DFT results

chromium oxide bromide (CrOBr) (Pmmn, no. 59), transition: Curie / r2SCAN+rVV10 fit to orders / Curie-Weiss temperature from energy mapping 97 K
Li3MnCuAs2 (P6_3mc, no. 186), transition: Néel / r2SCAN fit to orders / Curie-Weiss temperature from energy mapping -750 K